First-principles data

Task: estimate the DFT-PBEsol result for the neutral In vacancy (next to 1 P and 3 Sb) in In2GaP2Sb (space group #156) (simulation box of 24 atoms).
Answer: maximum site-projected spin moment 0.082 μ_B

Task: estimate the HSE06@PBE result for the phenacite-type Ge3N4(0001) surface (6.2 Å thick layer).
Answer: electron affinity χ 4.65 eV